Simulation summary

Compound	Symmetry	System	Method	Remark	Result
ordered Ge0.5Si0.5O2	I41md	uniaxial strain ∥ [110]: +2%, transverse dimensions constant	PBE0	-	calculated minimum vertical band gap 5.780 eV
Zr6NiGa2	P-62m	at 2 gigapascals	hybrid DFT (HSE06)	-	calculated band-gap energy 0.00 eV
CoV	Pm-3m	-	optB88-vdW+SOC	-	D(E) averaged from about 0.2 eV below to about 0.2 eV above EF 1.086 states/eV per atom; largest single-site spin moment (m_max) 1.175 μB; maximum absolute site-resolved orbital moment m_orb 0.039 μB
Y3Ru2In	P4/mmm	(110)-plane biaxial strain: +2%, cell clamped out of plane	DFT (r2SCAN)	-	mean nearest-neighbor separation 3.001 Å; d_min(Y–first shell) 2.915 Å; distance from yttrium to the furthest atom in its first coordination sphere 3.500 Å
InB4NP4	R3m	-	GFN1-xTB (tight binding)	-	G_VRH 84.72 GPa; Hill-averaged Young's modulus 211.0 GPa; C11 277.4 GPa; C12 76.51 GPa; C13 62.59 GPa; C33 282.9 GPa
MnZn5	Cmmm	-	DFT (r2SCAN)	-	lowest zone-center optical phonon frequency (negative if imaginary) 119.8 cm⁻¹
FeCu2Al4	I4/mmm	-	PET-OMat-S (machine-learned potential)	-	C44 75.42 GPa; ν_VRH 0.249; polycrystalline longitudinal sound velocity 6.289 km/s; shear sound speed (polycrystalline) 3.635 km/s; ΘD (elastic) 497.2 K
PdNiGe	P4/nmm	+1.5% biaxial strain in the (110) plane, other dimensions held	PET-OMAD-S (machine-learned potential)	without LO-TO splitting	highest optical phonon frequency at Γ 281 cm⁻¹